{"compound": "gas-phase dissociative electron attachment e⁻ + GaMe2Cl → GaMe2⁻ + Cl", "method": "PBE0-D3(BJ)//ωB97X-D3(BJ)", "remark": "not checked against measurements", "thermochemical threshold energy at 0 K [eV]": 3.78}
{"compound": "atomic carbon adsorbed on iridium (111) with carbon preadsorbed at 3.9 atoms/nm²", "system": "1.03 nm² surface supercell", "method": "RPBE//rev-vdW-DF2", "remark": "the same calculation in rev-vdW-DF2 missed its lab check on clean surfaces; the search may have missed a lower arrangement of the layer", "formation energy (against CH4(g) and H2(g)) [eV]": 2.50, "change in adsorption energy from the clean surface (positive if weaker) [eV]": 0.76}
{"compound": "atomic Cl adsorbed on graphite(0001)", "system": "adsorbate surface density 0.77 × 10¹⁸ m⁻²", "method": "r2SCAN+rVV10", "remark": "not checked against measurements", "adsorption energy (negative if bound) [eV]": -0.89, "adsorption energy (against half a free Cl2 molecule) [eV]": 0.42}
{"compound": "P_Al in RuAl(110) (top surface layer, Al/Ru-terminated)", "method": "r2SCAN+rVV10 on rescaled rev-vdW-DF2 geometries", "remark": "the same calculation in rev-vdW-DF2 missed its lab check on pure metals; the slab may have a lower magnetic state", "substitution energy (P taken from gaseous PH3 minus 3/2 H2, Al returned to solid Al) [eV]": -0.96, "segregation energy (from the like site 4.2 Å deep, negative if this site is favored) [eV]": -0.65}
{"compound": "O vacancy close to the Si(001)/Si2N2O interface", "system": "distance to interface 2 = 2.8 Å, in a-Si2N2O, Si coordination number 2", "method": "HSE06 hybrid DFT", "remark": "one site in one model; one charge is only metastable; this method missed its lab check", "transition level above valence band of Si (+1/0) [eV]": -0.06, "transition level below conduction band of Si (+1/0) [eV]": 1.19, "transition level above valence band of amorphous Si2N2O (+1/0) [eV]": 1.62, "transition level below conduction band of amorphous Si2N2O (+1/0) [eV]": 3.39}
{"compound": "ZrSi", "space_group": "Cmcm", "system": "Zr vacancy", "method": "r2SCAN meta-GGA", "remark": "not checked against measurements; a lower path may exist", "migration volume (along b) [Å³]": 13.0, "Vineyard attempt frequency (along b) [THz]": 58, "magnitude of the saddle's imaginary frequency (along b) [THz]": 4.1}
{"compound": "amorphous In-Ga-Zn oxide (In:Ga:Zn = 4:1:1)", "system": "O atom (bonded to 3 In; 3.35 Å from the defect) at an O vacancy (charge 0; the missing O was bonded to 3 In and 1 Zn; nearest metals In at 1.7 Å, In at 2.1 Å, Zn at 2.3 Å, In at 2.4 Å and Zn at 3.3 Å)", "method": "r2SCAN meta-GGA", "remark": "such values missed their lab check; a learned potential made the glass; it may ionize in a larger cell", "quadrupole coupling C_Q of ¹⁷O [MHz]": 5.94, "field-gradient asymmetry η": 0.36}
{"compound": "CHC* → CH* + C* on Si-terminated TaSi2(10-12)", "method": "harmonic transition-state theory on RPBE//rev-vdW-DF2", "remark": "the surface itself rearranges", "log10 of the backward rate constant in s⁻¹ (300 °C, per site at unit coverages)": 7.6}
{"compound": "electron-impact ion-pair formation of W⁺ and I⁻ from gas-phase WI", "method": "r2SCAN-D4//ωB97X-D3(BJ)", "remark": "not checked against measurements; includes a large, rough spin-orbit shift", "thermochemical threshold energy at 0 K [eV]": 7.82}
{"compound": "gaseous ZrH4", "system": "name: zirconium tetrahydride", "method": "ωB97M-V without VV10//ωB97X-D3(BJ)", "dipole moment [D]": 0.00}
{"compound": "Ru (0001), bare", "system": "RuO4 adsorbed on a full inhibitor layer of isopropanol (bound by iPrOH → C3H7O* + ½ H2; 3.8 per nm²), less one molecule per cell,, 1.57 nm² surface unit cell", "method": "optB88-vdW//r2SCAN+rVV10", "remark": "not checked against measurements", "molecular adsorption energy (negative if bound) [eV]": -4.25}
{"compound": "the gas-phase reaction Hf(CF3)(NMe2)3 → Hf(CF3)(NMe2)2 + NMe2", "method": "ωB97M(2)//PBE0-D3(BJ)", "remark": "not checked against measurements; a species has a lower, rearranged form", "bond dissociation enthalpy at 298 K [kJ/mol]": 426.5}
{"compound": "silicon", "system": "substitutional iridium, charge-state-specific ground-state geometry", "method": "HSE06 hybrid DFT", "isotropic principal value of the elastic dipole (positive if it expands the crystal) (charge +1, Fermi level at the valence band top) [eV]": -1.6}
{"compound": "SiO2(101) (α-cristobalite, 4.9 single silanols/nm²)", "system": "band of the Si-O stretch of OH bonded to Hf and Si (mixed with the motion of the slab's own bonds; one mode per cell) at the reacting site after the step O-HfCl3* + H2O → O-HfCl2(OH)* + HCl (earlier: HfCl4 binds at O-H and loses Cl as HCl), 1.6 nm² supercell", "method": "DFT (PBEsol)", "remark": "the product may have lower forms", "mean length of the stretching bonds [Å]": 1.686}
{"compound": "polar orthorhombic (Pca21) HfO2 with Si on 6.25% of the cation sites", "system": "(111) film at 0% biaxial strain, one quasi-random Hf30Si2O64 cell, single domain, axis 1 the long one and 3 along the polarization as counted from fluorite", "method": "r2SCAN+rVV10", "remark": "not checked against measurements", "elastic constant C11 [GPa]": 302, "elastic constant C22 [GPa]": 393, "elastic constant C33 [GPa]": 387, "elastic constant C23 [GPa]": 138, "elastic constant C13 [GPa]": 84, "elastic constant C12 [GPa]": 126}
{"compound": "an isolated pair of neutral Ar and Tc atoms", "system": "lowest electronic state found", "method": "scalar-relativistic r2SCAN", "highest occupied orbital energy (2 Å apart) [eV]": -3.69, "highest occupied orbital energy (2.2 Å apart) [eV]": -3.72, "highest occupied orbital energy (2.4 Å apart) [eV]": -3.53, "highest occupied orbital energy (2.6 Å apart) [eV]": -3.45, "highest occupied orbital energy (2.8 Å apart) [eV]": -3.44, "highest occupied orbital energy (3 Å apart) [eV]": -3.46}
{"compound": "bixbyite In2O3", "space_group": "Ia-3", "system": "S on O's site, net spin 0 μB at charge +6 and 1 μB at charge +5", "method": "HSE06 hybrid DFT", "remark": "it has rearranged away from the named sites; the same atoms are lower as another defect; one charge is never the lowest (negative U); an unsure charge correction", "transition level above valence band (+6/+5) [eV]": 1.50, "transition level below conduction band (+6/+5) [eV]": 1.11}
{"compound": "vacuum-separated Hf0.5Zr0.5O2 (110) slab containing 6 cation planes and constructed from the tetragonal structure (space group P42/nmc)", "system": "cations ordered in alternating Hf and Zr planes, 3 H2O added to each face of the 26 Å² surface cell, Miller indices for a 3.6 × 3.6 × 5.2 Å cell", "method": "r2SCAN+rVV10", "remark": "not checked against measurements; some molecules are loosely bound and turn easily; sensitive to the arrangement of H", "change from the bulk in the spacing between cation layers 1 and 2 (counted from the face with the higher vacuum level) [%]": 0.0, "change from the bulk in the spacing between cation layers 2 and 3 (counted from the face with the higher vacuum level) [%]": -0.3, "change from the bulk in the spacing between cation layers 3 and 4 (counted from the face with the higher vacuum level) [%]": 0.1, "change from the bulk in the spacing between cation layers 4 and 5 (counted from the face with the higher vacuum level) [%]": -0.2, "change from the bulk in the spacing between cation layers 5 and 6 (counted from the face with the higher vacuum level) [%]": 0.0}
{"compound": "reaction Ni(iPr-amd)* → Ni* + iPr-amd* on Al/Ni-terminated NiAl(110)", "system": "iPr-amd: N,N'-diisopropylacetamidinate", "method": "rev-vdW-DF2", "Ni-N distance in the transition state (breaking bond) [Å]": 2.64, "magnitude of the transition state's imaginary frequency (rigid slab) [cm-1]": 59, "net Bader charge on the adsorbate in the transition state [e]": -1.16, "zero-point correction to the forward barrier [eV]": -0.03}
{"compound": "*NH3 + *Cl → *NH2 + *HCl on the mixed Al/Ir-terminated IrAl(110) surface", "method": "harmonic transition-state theory on r2SCAN+rVV10//rev-vdW-DF2", "remark": "the same calculation in rev-vdW-DF2 missed its lab check on barriers; a lower minimum lies just before the saddle", "log10 of the forward rate constant in s⁻¹ (200 °C, per site at unit coverages)": -2.2, "log10 of the forward rate constant in s⁻¹ (300 °C, per site at unit coverages)": 0.2, "log10 of the forward rate constant in s⁻¹ (400 °C, per site at unit coverages)": 1.9}
{"compound": "amorphous 2:3:1 indium-gallium-zinc oxide", "system": "O atom (bonded to 3 In; 3.07 Å from the defect) at an O vacancy holding one H (charge -1; as H on metal; the missing O was bonded to 1 In and 2 Ga; nearest metals Ga at 1.6 Å, Ga at 2.2 Å, In at 2.5 Å, Ga at 2.7 Å and Ga at 3.5 Å)", "method": "LAK on r2SCAN geometries", "remark": "such values missed their lab check; a learned potential made the glass; it may ionize in a larger cell; metals trap two of the electrons, and in HSE06 such forms are almost never as stable as charge +1", "quadrupole coupling C_Q of ¹⁷O [MHz]": 2.81}
{"compound": "rutile-phase TiO2 containing 2 Al in place of Ti and 1 vacant O site per 8 formula units", "system": "(100) epilayer, -1% biaxial strain, most stable atomic arrangement identified, sp. gr. P1", "method": "DFT (PBEsol)", "remark": "not checked against measurements", "strain energy relative to the stress-free cell [meV per formula unit]": 5.4, "mean in-plane stress (positive if tensile) [GPa]": -2.8}
{"compound": "the gas-phase dissociative electron attachment e⁻ + GeCl3(OtBu) → GeCl2(OtBu)⁻ + Cl", "method": "B2GP-PLYP-D3(BJ)//ωB97X-D3(BJ)", "remark": "not checked against measurements", "thermochemical threshold energy at 0 K [eV]": 0.47}
{"compound": "wurtzite-structure Al0.75Sc0.25N with 16.7% of its cation sites occupied by Ga", "system": "zero pressure, one Al28Sc12Ga8N48 SQS", "method": "HSE06 on r2SCAN+rVV10 geometries", "remark": "this method missed its lab check", "calculated band gap (counting any defect levels) [eV]": 4.79}
{"compound": "the gas-phase dissociative electron attachment e⁻ + FeCl(CO)4 → FeCl(CO)3⁻ + CO", "method": "r2SCAN-D4//ωB97X-D3(BJ)", "remark": "not checked against measurements; the double hybrid and the other functionals disagree", "thermochemical threshold energy at 0 K [eV]": -1.72}
{"compound": "LiTaO3", "space_group": "R3c", "system": "LiNbO3-type structure, in compression along [0001], other stresses relaxed", "method": "r2SCAN meta-GGA", "Young's modulus (at small strain) [GPa]": 239}
{"compound": "MoF6(ads) → MoF5(ads) + F(ads) on Mo(110) at a CH3 precoverage of 5.3 nm⁻²", "system": "1.12 nm² surface supercell", "method": "optB88-vdW//rev-vdW-DF2", "remark": "the same calculation in rev-vdW-DF2 missed its lab check on clean surfaces' barriers; the barrier may be too high, as the path starts above the reactants' lowest state; it binds differently on the clean surface; the clean surface's value is doubtful", "energy of the transition state less that on the clean surface, both relative to the gas [eV]": -0.21}
{"compound": "gaseous BCl2(NH3)⁻", "system": "singlet, in loosely held pieces, anion of: amminedichloroboron", "method": "ωB97X-D3(BJ)", "shortest B-Cl distance [Å]": 1.898, "B-N distance [Å]": 3.249}
{"compound": "Te segregated at the Σ5 (210)[001] symmetric tilt grain boundary in fcc Ag", "system": "0.75 nm² per solute atom", "method": "RPBE", "remark": "the same calculation in r2SCAN missed its lab check", "segregation energy from a substitutional site in bulk Ag (negative if bound) (most stable site) [eV]": -0.47}
{"compound": "niobium", "space_group": "Im-3m", "system": "fully relaxed (110)[1-11] shear deformation", "method": "r2SCAN meta-GGA", "remark": "the structure may change to another form before the highest stress", "stiffness of the softest long-wavelength acoustic wave (at 21% shear strain) [GPa]": 5.1}
{"compound": "K–Re pair (neutral atoms, isolated)", "system": "lowest-energy state found, zero impact parameter, as a function of c.m. collision energy", "method": "scalar-relativistic r2SCAN", "remark": "not checked against measurements", "distance of closest approach (at 300 eV) [Å]": 0.843, "distance of closest approach (at 1000 eV) [Å]": 0.609, "distance of closest approach (at 3000 eV) [Å]": 0.4318}
{"compound": "the reaction SiHI* → SiI* + H* on Ru/Si-terminated CsCl-type RuSi(110)", "method": "optB88-vdW//rev-vdW-DF2", "remark": "not checked against measurements", "reaction energy (each species adsorbed separately) [eV]": 0.08}